Simulation summary

r2SCAN run on Ni2In-type CoMnSi finished: magnetic moment = 0.00 μB/atom